[LAK] ZrGeO4 (No. 115) (remark: doubtful: it includes the strain energy of another functional's geometry): energy of formation = -2.6 eV/atom
[PBE] VN (P63/mmc): energy of formation = -1.0 eV/atom; vs measured: VN (B1, Fm-3m): formation enthalpy = -217.3 kJ/mol, or -1.126 eV/atom
[PET-OMAD-S (machine-learned potential)] HfTi3N4 (No. 221): energy of formation = -1.9 eV/atom
[PBEsol] Pb2TiMnO6 (Fm-3m) (remark: not the ground state): energy of formation = -2.0 eV/atom